DFT results

Task: estimate the r²SCAN ΔSCF on r²SCAN+rVV10 geometries result for a surface W atom (bonded to 10 W, and to F and Mo of the adsorbate; level with the adsorbate-free surface's top heavy atom; one of 2 alike) beside the adsorbed product of the step MoF6 → MoF5* + F* on clean W(110) surface (0.88 nm⁻² coverage) (remark: its lab check passed, but had no case like this; the product may have lower forms).
Answer: W 4f7/2 core-level binding energy relative to EF (calibrated against one experimental peak) 31.32 eV, W 4f7/2 binding energy shift relative to the substrate peak -0.07 eV, initial-state contribution to the substrate-referenced tungsten 4f7/2 binding-energy shift 0.03 eV and core-hole screening contribution to the W 4f7/2 BE shift relative to the substrate signal -0.10 eV